First-principles data

Calculations on rock-salt CdS in Fm-3m (started as Pmmn) with PBE+D3(BJ) yield an E − EZB of 48.30 meV per atom.
Calculations on CGeSi4 in Imm2 with PET-MAD-S 1.6 (machine-learned potential) yield a bulk modulus B0 of 111 GPa.
Calculations on rock-salt caesium bromide with DFT-PBEsol yield an E_f of -1.90 eV/atom. When CsBr (Pm-3m) is measured, the formation enthalpy is -97.64 kcal/mol, or -2.117 eV/atom (298 K).
With DFT (LDA), we obtain for B2 MgPd (+3% uniaxial strain along [001]) a softest optical mode frequency at q = 0 (negative if unstable) of 254.4 cm⁻¹.